compound & symmetry & system & theory & remark & d(Ge–Sb) for the 4 closest Sb atoms [angstrom] & k_stretch(Ge–Sb) for the 4 nearest Sb atoms [eV/Å²] \\
\hline
AlSb & F-43m & Ge on Al's site, charge +1 & HSE06 & its small supercell probably lowers the symmetry & 2.67 & 5.5 \\